Simulation summary

AM05 gives Al4P3As [P-4m2] a Debye temperature (elastic) of 486.6 K.
DFT (PBE) predicts that CoMn [Pm-3m] has a Debye temperature (elastic) of 521.7 K.
MACE-MPA-0 (machine-learned potential) predicts that Ga2InScO6 [R3] (ordering with R3 symmetry, 50% of pairs unlike) has a Debye temperature (elastic) of 513.6 K.
DFT (PBEsol) gives LuYLa2O6 [P3m1] a Debye temperature (elastic) of 318.0 K.
PET-OMAD-S (machine-learned potential) gives gold [Cmcm] (remark: doubtful) a Debye temperature (elastic) of 152.8 K. Measurements on Au (phase not stated) find a Debye temperature of 165 K (limit as T approaches 0 K).
RPBE predicts that TlKI2 [P-3m1] has a Debye temperature (elastic) of 96.60 K.
DFT (PBE) gives rutile SnO2 [P42/mnm] a Debye temperature (elastic) of 508.5 K. In experiments on it, the Debye temperature is 563 K (rutile).
SevenNet-0 (machine-learned potential) gives Al6P4AsSb [Cm] a Debye temperature (elastic) of 396.1 K.
PET-OMat-S (machine-learned potential) gives Al2GaAsSb2 [Pm] a Debye temperature (elastic) of 289.4 K.
DFT (PBEsol) gives Co [Fm-3m] a Debye temperature (elastic) of 539.2 K. As measured, Co (Fm-3m) has a Debye temperature of 410 K (cubic).
DFT (PBEsol) gives Zr3HfN4 [Cmmm] a Debye temperature (elastic) of 616.5 K.
PET-MAD-S 1.6 (machine-learned potential) predicts that Al4P2AsSb [Cm] has a Debye temperature (elastic) of 395.5 K.
PBEsol+D3(BJ) predicts that wurtzite mercury telluride has a Debye temperature (elastic) of 119.7 K. In the lab, HgTe (sphalerite, F-43m) shows a Debye temperature of 142 K (0 K).
PET-OMat-S (machine-learned potential) gives InAl2As3 [Cmc21] a Debye temperature (elastic) of 314.1 K.
DFT (PBEsol) gives ScAlN2 [P-4m2] a Debye temperature (elastic) of 601.2 K.
DFT (PBE) gives GaIn2N2As [Imm2] a Debye temperature (elastic) of 343.2 K.
DFT (PBEsol) gives TaZrCN [P4/mmm] a Debye temperature (elastic) of 618.2 K.
GFN1-xTB (tight binding) gives Al4GaAs5 [Cm] a Debye temperature (elastic) of 309.8 K.
DFT (PBEsol) predicts that PbSi5C6 [P31m] has a Debye temperature (elastic) of 805.0 K.
DFT (PBEsol) predicts that MoTaC2 [P-3m1] has a Debye temperature (elastic) of 628.0 K.
DFT (PBEsol) gives ZnAg3 [R-3m] a Debye temperature (elastic) of 246.4 K.
r2SCAN meta-GGA predicts that VTaC2 [P4/mmm] has a Debye temperature (elastic) of 708.4 K.
GFN1-xTB (tight binding) predicts that SiGe5 [P21] has a Debye temperature (elastic) of 328.5 K.
DFT (PBE) gives BiRbTe2 [P63/mmc] a Debye temperature (elastic) of 151.1 K.